Simulation summary

| Crystal | Symmetry | Case | Method | Result |
|---|---|---|---|---|
| rhombohedral GaGeSiP | R3m | - | G0W0@r²SCAN (with r²SCAN's spin-orbit coupling added) | calculated minimum direct band gap (G0W0+SOC) 1.84 eV; calculated Eg,dir − Eg (G0W0+SOC) 0.47 eV |
| V5MoN6 | P-62m | (10-10) surface | r2SCAN | specific surface energy 3.43 J m⁻² |